First-principles data

At the r2SCAN level, the point defect Hf_Y (next to 3 Si and 3 Te) in Y8Si3PTe4 (R-3m, no. 166) (substituted fraction x = 1/16) shows an energy of substitution of 1.37 eV.
At the r2SCAN level, Zr substituting for Y in KYSiS4 (P21) (1 in 4) shows an energy of substitution of 2.31 eV.